* monoclinic Na2Hf2SnTe6 in C2/m, 119Sn Mössbauer spectroscopy: r2SCAN+rVV10 δ(Sn) relative to CaSnO3 or SnO2 3.60 mm/s, quadrupolar splitting for Sn 0.34 mm/s, EFG V_zz (Sn) -4.03 ×10²¹ V/m², asymmetry parameter η of the Sn EFG tensor 0.33
* Ba3PtIn3Sn2 in P-62m, 119Sn Mössbauer spectrum: r²SCAN δ(Sn) relative to CaSnO3 or SnO2 2.18 mm/s, quadrupolar splitting for Sn 2.61 mm/s, EFG V_zz (Sn) -31.5 ×10²¹ V/m², asymmetry parameter η of the Sn EFG tensor 0.00
* Ag3In2Sn2 in C2/m, 119Sn Mössbauer spectrum: r²SCAN δ(Sn) relative to CaSnO3 or SnO2 2.53 mm/s, quadrupolar splitting for Sn -0.62 mm/s, EFG V_zz (Sn) 7.39 ×10²¹ V/m², asymmetry parameter η of the Sn EFG tensor 0.24
* hexagonal La3NiIr2Sn3 in P-62m, 119Sn Mössbauer spectroscopy: r²SCAN δ(Sn) relative to CaSnO3 or SnO2 1.84 mm/s, quadrupolar splitting for Sn -0.74 mm/s, EFG V_zz (Sn) 8.76 ×10²¹ V/m², asymmetry parameter η of the Sn EFG tensor 0.32
* Ta2Pd9Sn in P4/mmm, 119Sn Mössbauer spectrum: r²SCAN δ(Sn) relative to CaSnO3 or SnO2 1.59 mm/s, quadrupolar splitting for Sn 0.25 mm/s, EFG V_zz (Sn) -3.01 ×10²¹ V/m², asymmetry parameter η of the Sn EFG tensor 0.00
* tetragonal Ba2Zn3Al4Sn in P-4m2, 119Sn Mössbauer spectroscopy: r²SCAN δ(Sn) relative to CaSnO3 or SnO2 1.94 mm/s, quadrupolar splitting for Sn 1.01 mm/s, EFG V_zz (Sn) -12.2 ×10²¹ V/m², asymmetry parameter η of the Sn EFG tensor 0.00
* tetragonal ScNi9Sn2 in P4/mmm, 119Sn Mössbauer spectroscopy: r²SCAN δ(Sn) relative to CaSnO3 or SnO2 1.40 mm/s, quadrupolar splitting for Sn -0.03 mm/s, EFG V_zz (Sn) 0.37 ×10²¹ V/m², asymmetry parameter η of the Sn EFG tensor 0.00
* V2Pd8Sn in C2/m, 119Sn Mössbauer spectrum: r²SCAN δ(Sn) relative to CaSnO3 or SnO2 1.55 mm/s, quadrupolar splitting for Sn 0.62 mm/s, EFG V_zz (Sn) -7.44 ×10²¹ V/m², asymmetry parameter η of the Sn EFG tensor 0.27
* Ti4SnO10 in P-1, 119Sn Mössbauer spectrum: r²SCAN δ(Sn) relative to CaSnO3 or SnO2 0.05 mm/s, quadrupolar splitting for Sn 0.34 mm/s, EFG V_zz (Sn) 3.60 ×10²¹ V/m², asymmetry parameter η of the Sn EFG tensor 0.98
* tetragonal Pt6SnSb in P4/mmm, 119Sn Mössbauer spectroscopy: r²SCAN δ(Sn) relative to CaSnO3 or SnO2 1.34 mm/s, quadrupolar splitting for Sn 0.07 mm/s, EFG V_zz (Sn) -0.84 ×10²¹ V/m², asymmetry parameter η of the Sn EFG tensor 0.00
* orthorhombic Sn2TeSe2 in Immm, 119Sn Mössbauer spectroscopy: r2SCAN+rVV10 δ(Sn) relative to CaSnO3 or SnO2 2.59 mm/s, quadrupolar splitting for Sn -0.72 mm/s, EFG V_zz (Sn) 8.66 ×10²¹ V/m², asymmetry parameter η of the Sn EFG tensor 0.11
* monoclinic MnSn2O2Br2 in C2/m, 119Sn Mössbauer spectroscopy: r2SCAN+rVV10 δ(Sn) relative to CaSnO3 or SnO2 3.36 mm/s, quadrupolar splitting for Sn 1.96 mm/s, EFG V_zz (Sn) -22.7 ×10²¹ V/m², asymmetry parameter η of the Sn EFG tensor 0.50
* tetragonal Tl4SnS3 in P4/ncc, 119Sn Mössbauer spectroscopy: r2SCAN+rVV10 δ(Sn) relative to CaSnO3 or SnO2 3.30 mm/s, quadrupolar splitting for Sn 2.02 mm/s, EFG V_zz (Sn) -24.4 ×10²¹ V/m², asymmetry parameter η of the Sn EFG tensor 0.00
* monoclinic EuSnF7 in P2_1/c, 119Sn Mössbauer spectroscopy: r²SCAN δ(Sn) relative to CaSnO3 or SnO2 -0.38 mm/s, quadrupolar splitting for Sn 0.10 mm/s, EFG V_zz (Sn) -1.24 ×10²¹ V/m², asymmetry parameter η of the Sn EFG tensor 0.22
* orthorhombic Sr3In3Sn2 in Cmcm, 119Sn Mössbauer spectroscopy: r²SCAN δ(Sn) relative to CaSnO3 or SnO2 2.02 mm/s, quadrupolar splitting for Sn 0.58 mm/s, EFG V_zz (Sn) -6.47 ×10²¹ V/m², asymmetry parameter η of the Sn EFG tensor 0.75
* orthorhombic Y2ZnSnGe in Pmmn, 119Sn Mössbauer spectroscopy: r²SCAN δ(Sn) relative to CaSnO3 or SnO2 1.85 mm/s, quadrupolar splitting for Sn -0.31 mm/s, EFG V_zz (Sn) 3.40 ×10²¹ V/m², asymmetry parameter η of the Sn EFG tensor 0.85
* tetragonal Pd5In2Sn in I4/mmm, 119Sn Mössbauer spectroscopy: r²SCAN δ(Sn) relative to CaSnO3 or SnO2 1.60 mm/s, quadrupolar splitting for Sn -0.27 mm/s, EFG V_zz (Sn) 3.28 ×10²¹ V/m², asymmetry parameter η of the Sn EFG tensor 0.00
* cubic Rh7Sn in Fm-3m, 119Sn Mössbauer spectroscopy: r²SCAN δ(Sn) relative to CaSnO3 or SnO2 1.26 mm/s, quadrupolar splitting for Sn 0.00 mm/s
* monoclinic NaAgSnSe3 in P2_1/m, 119Sn Mössbauer spectroscopy: r2SCAN+rVV10 δ(Sn) relative to CaSnO3 or SnO2 1.57 mm/s, quadrupolar splitting for Sn 0.62 mm/s, EFG V_zz (Sn) -7.13 ×10²¹ V/m², asymmetry parameter η of the Sn EFG tensor 0.51
* tetragonal LaAu2InSn in P4/nmm, 119Sn Mössbauer spectroscopy: r²SCAN δ(Sn) relative to CaSnO3 or SnO2 1.72 mm/s, quadrupolar splitting for Sn -0.26 mm/s, EFG V_zz (Sn) 3.12 ×10²¹ V/m², asymmetry parameter η of the Sn EFG tensor 0.00
* hexagonal La2Cu2SnSi in P-6m2, 119Sn Mössbauer spectroscopy: r²SCAN δ(Sn) relative to CaSnO3 or SnO2 1.71 mm/s, quadrupolar splitting for Sn 0.08 mm/s, EFG V_zz (Sn) -0.91 ×10²¹ V/m², asymmetry parameter η of the Sn EFG tensor 0.00
* cubic SrCu3Sn4O12 in Im-3, 119Sn Mössbauer spectroscopy: r²SCAN δ(Sn) relative to CaSnO3 or SnO2 0.09 mm/s, quadrupolar splitting for Sn 0.06 mm/s, EFG V_zz (Sn) -0.67 ×10²¹ V/m², asymmetry parameter η of the Sn EFG tensor 0.00
* hexagonal LaCu2Sn in P6_3/mmc, 119Sn Mössbauer spectroscopy: r²SCAN δ(Sn) relative to CaSnO3 or SnO2 1.58 mm/s, quadrupolar splitting for Sn 0.48 mm/s, EFG V_zz (Sn) -5.77 ×10²¹ V/m², asymmetry parameter η of the Sn EFG tensor 0.00
* hexagonal TiSnS2 in P6_3/mmc, 119Sn Mössbauer spectroscopy: r²SCAN δ(Sn) relative to CaSnO3 or SnO2 3.05 mm/s, quadrupolar splitting for Sn -1.00 mm/s, EFG V_zz (Sn) 12.1 ×10²¹ V/m², asymmetry parameter η of the Sn EFG tensor 0.00
* Au4GaSn in C2/m, 119Sn Mössbauer spectrum: r²SCAN δ(Sn) relative to CaSnO3 or SnO2 2.37 mm/s, quadrupolar splitting for Sn 1.35 mm/s, EFG V_zz (Sn) -16.0 ×10²¹ V/m², asymmetry parameter η of the Sn EFG tensor 0.33
* rhombohedral Rh3InSnS2 in R-3m, 119Sn Mössbauer spectroscopy: r²SCAN δ(Sn) relative to CaSnO3 or SnO2 2.18 mm/s, quadrupolar splitting for Sn -2.90 mm/s, EFG V_zz (Sn) 35.0 ×10²¹ V/m², asymmetry parameter η of the Sn EFG tensor 0.00
* tetragonal SrAgAuSn2 in I-4m2, 119Sn Mössbauer spectroscopy: r²SCAN δ(Sn) relative to CaSnO3 or SnO2 1.93 mm/s, quadrupolar splitting for Sn -0.64 mm/s, EFG V_zz (Sn) 7.29 ×10²¹ V/m², asymmetry parameter η of the Sn EFG tensor 0.58
* ScTi2SnN in P4/mmm, 119Sn Mössbauer spectrum: r²SCAN δ(Sn) relative to CaSnO3 or SnO2 1.57 mm/s, quadrupolar splitting for Sn -0.28 mm/s, EFG V_zz (Sn) 3.31 ×10²¹ V/m², asymmetry parameter η of the Sn EFG tensor 0.23
* alpha-tin(II) pyrophosphate, 119Sn Mössbauer spectroscopy: r²SCAN δ(Sn) relative to CaSnO3 or SnO2 3.45 mm/s, quadrupolar splitting for Sn 1.73 mm/s, EFG V_zz (Sn) -20.9 ×10²¹ V/m², asymmetry parameter η of the Sn EFG tensor 0.12
* cubic Sr3Co4Sn4 in I-43m, 119Sn Mössbauer spectroscopy: r²SCAN δ(Sn) relative to CaSnO3 or SnO2 1.87 mm/s
* tetragonal Ba2SnAs2 in P4/mbm, 119Sn Mössbauer spectroscopy: r2SCAN+rVV10 δ(Sn) relative to CaSnO3 or SnO2 2.72 mm/s, quadrupolar splitting for Sn 3.13 mm/s, EFG V_zz (Sn) -37.8 ×10²¹ V/m², asymmetry parameter η of the Sn EFG tensor 0.00
* hexagonal Sc4SnN3 in P6_3/mmc, 119Sn Mössbauer spectroscopy: r²SCAN δ(Sn) relative to CaSnO3 or SnO2 2.12 mm/s, quadrupolar splitting for Sn 2.63 mm/s, EFG V_zz (Sn) -31.7 ×10²¹ V/m², asymmetry parameter η of the Sn EFG tensor 0.00